DFT results

[LC-ωPBE-D3(BJ)/SMD//B3LYP-D4] the aqueous oxidation of the Ge-Si bond of Ge(SiH3)2(OH)-SiH3 (a cluster model of SiGe) by HO2⁻, 3 further explicit waters, etchant at 1 mol/L, multistep oxidation (remark: this method missed its lab check; ωB97M-V's barriers for Ge and SiGe are far above those from measured etch rates): Δ‡G at 25 °C (greatest increase from the reactants or any preceding local minimum) = 76.8 kJ/mol, log10 of the Eyring rate constant per bond (s⁻¹) at 25 °C and 1 M etchant = -0.7
[ωB97M-V/SMD//B3LYP-D4] the aqueous cleavage of the Al-Sb bond of Al(OH)2(H2O)-SbH2 (a cluster model of AlSb) by HCl, 3 further explicit waters, etchant at 1 mol/L, its parts already together, an alternative to the lowest path found, direct path with no adduct (remark: this method missed its lab check; the metal has fewer neighbors than in many solids, so may react far more easily than its film; the metal may hold too few waters; ωB97M-V's barriers on metals are below measured ones): Δ‡G at 25 °C (greatest increase from the reactants or any preceding local minimum) = 58.8 kJ/mol
[ωB97M-V/C-PCM//B3LYP-D4] Ge-H oxidation in GeH(SiH3)F-H (SiGe model cluster) by CH3COOOH(aq), +3 explicit H2O, 1 M etchant, 1-step oxidation, alternative to the lowest route found (remark: this method missed its lab check; probably too high, as this functional overestimates saddles with a long O-O bond; ωB97M-V's barriers for Ge and SiGe are far above those from measured etch rates): Δ‡G at 25 °C (greatest increase from the reactants or any preceding local minimum) = 133.6 kJ/mol
[ωB97M-V/SMD//B3LYP-D4] aqueous cleavage of the Si-O bond of Si(OCH3)2(CH2OC(O)(CH2CH2CH3))-OCH3 by OH⁻, associative attack at 1 molar etchant, with 3 more water molecules included explicitly (remark: this method missed its lab check): Δ‡G at 25 °C (greatest increase from the reactants or any preceding local minimum) = 58.7 kJ/mol, log10 of the Eyring rate constant per bond (s⁻¹) at 25 °C and 1 M etchant = 2.5, log k_2 (Eyring, per bond, k_2 in M⁻¹ s⁻¹, 25 °C, infinite dilution) = 2.5
[ωB97M-V/C-PCM//B3LYP-D4] aqueous cleavage of the Ga-N bond of [Ga(OH)3-NH2]⁻ (a cluster model of GaN in an alkali) by F⁻, alternative path (not the lowest found) with the incoming ligand adding to the metal first, 3 extra explicit waters, 1 M etchant (remark: this method missed its lab check; continuum solvation is poor at so high a charge; the metal has fewer neighbors than in many solids, so may react far more easily than its film; the metal may hold too few waters; ωB97M-V's barriers on metals are below measured ones): Δ‡G at 25 °C (greatest increase from the reactants or any preceding local minimum) = 49.8 kJ/mol
[ωB97M-V/SMD//B3LYP-D4] combined attack of HF(aq) and H3O⁺(aq) that cleaves the Si–N bond in silicon nitride modeled as the cluster Si(NH2)3-NHSiH3, explicit solvation by 3 extra waters, 1 molar etchant in preassociated form, associative channel, distinct from the lowest channel identified (remark: this method missed its lab check; ωB97M-V's Si-N barriers are far below those from measured etch rates): Δ‡G at 25 °C (greatest increase from the reactants or any preceding local minimum) = 67.0 kJ/mol
[PBE0-D3(BJ)/SMD//B3LYP-D4] the aqueous cleavage of the Si-Cl bond of Si(OSiH3)(OH)2-Cl (a cluster model of SiO2 with leftover Cl) by HF, 3 further explicit waters, etchant at 1 mol/L, associative path (remark: this method missed its lab check): Δ‡G at 25 °C (greatest increase from the reactants or any preceding local minimum) = 45.7 kJ/mol, log10 of the Eyring rate constant per bond (s⁻¹) at 25 °C and 1 M etchant = 4.8
[LC-ωPBE-D3(BJ)/SMD//B3LYP-D4] aqueous cleavage of the Si-N bond of Si(SiH3)(NH2)2-NHSiH3 (a cluster model of silicon-rich nitride) by water (helped by H3PO4), associative attack at 1 molar etchant, with 3 more water molecules included explicitly (remark: this method missed its lab check; probably overstates the barrier, as another protonated group would leave first; ωB97M-V's Si-N barriers are far below those from measured etch rates): overall free-energy barrier ΔG‡ (25 °C, largest climb from the reactants or any earlier minimum, even an off-pathway one) = 62.5 kJ/mol, log10 of the Eyring rate constant per bond (s⁻¹) at 25 °C and 1 M etchant = 1.9
[PBE0-D3(BJ)/SMD//B3LYP-D4] water attack on the SiN_x model cluster Si(NH2)2F-NHSiH3 in the aqueous phase with rupture of the Si–N bond, 1 further explicit water, in pure water, an alternative to the lowest path found, associative path (remark: this method missed its lab check; ωB97M-V's Si-N barriers are far below those from measured etch rates): Δ‡G at 25 °C (greatest increase from the reactants or any preceding local minimum) = 67.0 kJ/mol
[ωB97M-V/SMD//B3LYP-D4] aqueous-phase scission of the silicon–oxygen bond in Si(OH)3-OSi(OH)F2 (a molecular model for SiO2) by HF, associative attack at 1 molar etchant, with 3 more water molecules included explicitly (remark: this method missed its lab check): Δ‡G at 25 °C (greatest increase from the reactants or any preceding local minimum) = 37.0 kJ/mol, log10 of the Eyring rate constant per bond (s⁻¹) at 25 °C and 1 M etchant = 6.3, log k_2 (Eyring, per bond, k_2 in M⁻¹ s⁻¹, 25 °C, infinite dilution) = 6.3
[r2SCAN-D4/SMD//B3LYP-D4] aqueous-phase hydrolysis of the V-O linkage by water in the VO(OH)2-OVO(OH)2 cluster representing V2O5, hydrolysis in pure H₂O, 3 explicit waters in addition to the reactants (remark: this method missed its lab check; the metal has fewer neighbors than in many solids, so may react far more easily than its film; the metal may hold too few waters; ωB97M-V's barriers on metals are below measured ones; forms with a further bridge, which can be much lower, were left out): Δ‡G at 25 °C (greatest increase from the reactants or any preceding local minimum) = 60.2 kJ/mol, log10 of the reaction rate per bond in 1/s from the Eyring equation for pure water at 25 °C = 2.2
[ωB97M-V/SMD//B3LYP-D4] the aqueous cleavage of the In-O bond of In(OH)2(H2O)-OSn(OH)3 (a cluster model of an oxide of In, Ga, Zn or Sn, such as IGZO or ITO) by HF2⁻, 3 further explicit waters, etchant at 1 mol/L, a path on which the metal first binds the new group (remark: this method missed its lab check; rough, as its top isn't a saddle; the metal has fewer neighbors than in many solids, so may react far more easily than its film; the metal may hold too few waters; ωB97M-V's barriers on metals are below measured ones; forms with a further bridge, which can be much lower, were left out): Δ‡G at 25 °C (greatest increase from the reactants or any preceding local minimum) = 32.8 kJ/mol, log10 of the Eyring rate constant per bond (s⁻¹) at 25 °C and 1 M etchant = 7.0